Computed values

glaserite-type K3NaMo2O8 (space group #164)
functional: TASK
remark: doubtful
hole eff. mass (directional harmonic avg.): 4.744 mₑ

MoPt3 (space group #139)
functional: SevenNet-0 (machine-learned potential)
lowest q = 0 optical phonon frequency ν_opt (minus sign if imaginary): 69.97 cm-1

Fe2Ta2Te5Se (space group #6)
functional: r²SCAN+D3(BJ)
electronic density of states near the Fermi level (within about 0.4 eV): 0.492 states/eV per atom
spin polarization near EF: -42.08 %
ω_max(Γ) of the simulation cell: 264.8 cm-1
largest single-site spin moment (m_max): 2.746 μ_B
FeTaTe3–FeTaSe3 mixing energy (P21/m endmembers as reference): 7.497 meV atom⁻¹

MgYNi2P2 (space group #164)
functional: SevenNet-l3i5 (machine-learned potential)
modulus of rigidity (Hill average): 41.18 GPa
E_VRH: 108.9 GPa
c11: 233.3 GPa
c12: 115.8 GPa
c13: 72.69 GPa
c33: 87.07 GPa

MgYScPd2 (space group #119)
functional: HSE06
E_form: -0.8 eV atom⁻¹

AgBS2 (space group #12), cell parameters taken from AgBSe2
functional: PBEsol
calculated Eg: 0.0 eV

zincblende SiGe (space group #216), P = 3 GPa
functional: PET-OMAD-S (machine-learned potential)
bulk modulus K: 90 GPa

cubic aluminium antimonide, -1% uniaxial strain parallel to [111]
functional: PET-OMat-S (machine-learned potential)
average lattice thermal conductivity at 300 K: 37.58 W/m-K
κph(300 K) perpendicular to the c axis: 37.64 W/m-K
c-axis lattice thermal conductivity at 300 K: 37.46 W/m-K
isotropic average of the lattice thermal conductivity tensor at 300 K in the absence of isotopic disorder: 38.49 W/m-K
measured: unstrained AlSb (F-43m): thermal conductivity 0.6 W/(cm K), or 60 W/(m K) (298 K, lattice part); unstrained AlSb (sphalerite, F-43m): thermal conductivity 60 W/(m K) (300 K)